Calculated properties

m-hafnium oxide, (Mg$_{\mathrm{Hf}}$–Cu$_{\mathrm{i}}$) defect complex, ground-state structure at each charge state q by r²SCAN (remark: not checked against measurements) => minimum eigenvalue of the elastic dipole tensor P(q = +1), electron chemical potential at the VBM (positive for a defect that expands the host) 0.8 eV, intermediate principal value of the elastic dipole tensor (positive = expansive) for charge state +1, Fermi level at the VBM 4.0 eV, highest elastic dipole principal value for the defect with charge +1, Fermi level at the top of the valence band (expansion positive) 9.2 eV
monoclinic ZrO2 in P21/c, Ge on Zr's site next to a vacancy of O, in its lowest form at each charge by r²SCAN (remark: not checked against measurements) => minimum eigenvalue of the elastic dipole tensor P(q = +2), electron chemical potential at the VBM (positive for a defect that expands the host) -11.3 eV, intermediate principal value of the elastic dipole tensor (positive = expansive) for charge state +2, Fermi level at the VBM -7.6 eV, highest elastic dipole principal value for the defect with charge +2, Fermi level at the top of the valence band (expansion positive) 5.3 eV
cubic scandium oxide, F$_{\mathrm{O}}$, ground-state structure at each charge state q by DD-r²SCAN (remark: not checked against measurements) => minimum eigenvalue of the elastic dipole tensor P(q = -1), electron chemical potential at the VBM (positive for a defect that expands the host) 5.8 eV, intermediate principal value of the elastic dipole tensor (positive = expansive) for charge state -1, Fermi level at the VBM 8.6 eV, highest elastic dipole principal value for the defect with charge -1, Fermi level at the top of the valence band (expansion positive) 10.3 eV
C (carbon) in Fd-3m, Al$_{\mathrm{i}}$, minimum-energy geometry along the jump path by GGA-PBEsol (remark: the same calculation in r2SCAN missed its lab check) => minimum eigenvalue of the elastic dipole tensor P(q = +1), electron chemical potential at the VBM (positive for a defect that expands the host) 22.0 eV, intermediate principal value of the elastic dipole tensor (positive = expansive) for charge state +1, Fermi level at the VBM 27.7 eV, highest elastic dipole principal value for the defect with charge +1, Fermi level at the top of the valence band (expansion positive) 78.9 eV
alpha-quartz silica, Au$_{\mathrm{i}}$, minimum-energy geometry along the jump path by r²SCAN (remark: a rival form or path lies close; not checked against measurements) => minimum eigenvalue of the elastic dipole tensor P(q = -1), electron chemical potential at the VBM (positive for a defect that expands the host) 8.5 eV, intermediate principal value of the elastic dipole tensor (positive = expansive) for charge state -1, Fermi level at the VBM 12.1 eV, highest elastic dipole principal value for the defect with charge -1, Fermi level at the top of the valence band (expansion positive) 12.2 eV
3C-silicon carbide in F-43m, Zn$_{\mathrm{Si}}$, ground-state structure at each charge state q by DD-r²SCAN (remark: not checked against measurements) => P$_{min}$ (q = 0), lowest principal value of the elastic dipole tensor P$_{ij}$ (P > 0 for expansion) 5.1 eV, second-largest principal component of the elastic dipole tensor for charge state 0 (positive if the defect expands the lattice) 5.2 eV, highest principal component of the elastic dipole tensor, P$_{max}$ (charge state 0, positive for expansion of the host) 12.3 eV
Si (silicon), (As$_{\mathrm{Si}}$–V$_{\mathrm{Si}}$) defect complex, ground-state structure at each charge state q by HSE => P$_{min}$ (q = 0), lowest principal value of the elastic dipole tensor P$_{ij}$ (P > 0 for expansion) -22.9 eV, second-largest principal component of the elastic dipole tensor for charge state 0 (positive if the defect expands the lattice) -5.4 eV, highest principal component of the elastic dipole tensor, P$_{max}$ (charge state 0, positive for expansion of the host) 0.3 eV
C54 titanium disilicide in Fddd, N$_{\mathrm{Si}}$ by RPBE (remark: not checked against measurements) => P$_{min}$, lowest principal value of the elastic dipole tensor P$_{ij}$ (P > 0 for expansion) -11.3 eV, median of the three elastic dipole tensor eigenvalues (positive when the crystal tends to expand) -3.4 eV, P$_{1}$ (elastic dipole principal values ordered P$_{1}$ ≥ P$_{2}$ ≥ P$_{3}$, positive for dilatation of the crystal) 0.9 eV
GaP (gallium phosphide), (N$_{\mathrm{P}}$–H$_{\mathrm{i}}$) defect complex, ground-state structure at each charge state q by HSE (remark: not checked against measurements) => minimum eigenvalue of the elastic dipole tensor P(q = -1), electron chemical potential at the VBM (positive for a defect that expands the host) -11.6 eV, intermediate principal value of the elastic dipole tensor (positive = expansive) for charge state -1, Fermi level at the VBM -10.3 eV, highest elastic dipole principal value for the defect with charge -1, Fermi level at the top of the valence band (expansion positive) -9.8 eV
bixbyite indium oxide, Nb$_{\mathrm{In}}$, ground-state structure at each charge state q by HSE (remark: not checked against measurements) => minimum eigenvalue of the elastic dipole tensor P(q = +2), electron chemical potential at the VBM (positive for a defect that expands the host) -2.6 eV, intermediate principal value of the elastic dipole tensor (positive = expansive) for charge state +2, Fermi level at the VBM -2.4 eV, highest elastic dipole principal value for the defect with charge +2, Fermi level at the top of the valence band (expansion positive) -1.5 eV
GaN (gallium nitride), (Sn$_{\mathrm{Ga}}$–V$_{\mathrm{Ga}}$) defect complex, minimum-energy geometry along the jump path by HSE (remark: a rival form or path lies close; not checked against measurements) => minimum eigenvalue of the elastic dipole tensor P(q = -2), electron chemical potential at the VBM (positive for a defect that expands the host) 10.0 eV, intermediate principal value of the elastic dipole tensor (positive = expansive) for charge state -2, Fermi level at the VBM 11.2 eV, highest elastic dipole principal value for the defect with charge -2, Fermi level at the top of the valence band (expansion positive) 13.7 eV
theta-copper dialuminide in I4/mcm, Si$_{\mathrm{Cu}}$ by r²SCAN (remark: not checked against measurements) => P$_{min}$, lowest principal value of the elastic dipole tensor P$_{ij}$ (P > 0 for expansion) 1.8 eV, median of the three elastic dipole tensor eigenvalues (positive when the crystal tends to expand) 1.8 eV, P$_{1}$ (elastic dipole principal values ordered P$_{1}$ ≥ P$_{2}$ ≥ P$_{3}$, positive for dilatation of the crystal) 4.9 eV
zircon (ZrSiO$_{4}$), V$_{\mathrm{Si}}$, ground-state structure at each charge state q by HSEsol (remark: the same atoms are lower as another defect; a doubtful state; the supercell may bias an open shell's anisotropy; not checked against measurements) => P$_{min}$ (q = 0), lowest principal value of the elastic dipole tensor P$_{ij}$ (P > 0 for expansion) -3.0 eV, second-largest principal component of the elastic dipole tensor for charge state 0 (positive if the defect expands the lattice) 6.7 eV, highest principal component of the elastic dipole tensor, P$_{max}$ (charge state 0, positive for expansion of the host) 12.6 eV
NiSi$_{2}$ (nickel disilicide) in Fm-3m, Hf$_{\mathrm{Ni}}$ by GGA-PBEsol (remark: not checked against measurements) => P$_{min}$, lowest principal value of the elastic dipole tensor P$_{ij}$ (P > 0 for expansion) 18.2 eV, median of the three elastic dipole tensor eigenvalues (positive when the crystal tends to expand) 21.2 eV, P$_{1}$ (elastic dipole principal values ordered P$_{1}$ ≥ P$_{2}$ ≥ P$_{3}$, positive for dilatation of the crystal) 21.2 eV
theta-alumina, (F$_{\mathrm{O}}$–H$_{\mathrm{i}}$) defect complex, ground-state structure at each charge state q by DD-r²SCAN (remark: not checked against measurements) => P$_{min}$ (q = 0), lowest principal value of the elastic dipole tensor P$_{ij}$ (P > 0 for expansion) 2.9 eV, second-largest principal component of the elastic dipole tensor for charge state 0 (positive if the defect expands the lattice) 8.2 eV, highest principal component of the elastic dipole tensor, P$_{max}$ (charge state 0, positive for expansion of the host) 12.3 eV
AlN (aluminum nitride), Sn$_{\mathrm{Al}}$, ground-state structure at each charge state q by r²SCAN (remark: not checked against measurements) => minimum eigenvalue of the elastic dipole tensor P(q = +1), electron chemical potential at the VBM (positive for a defect that expands the host) 6.9 eV, intermediate principal value of the elastic dipole tensor (positive = expansive) for charge state +1, Fermi level at the VBM 6.9 eV, highest elastic dipole principal value for the defect with charge +1, Fermi level at the top of the valence band (expansion positive) 16.1 eV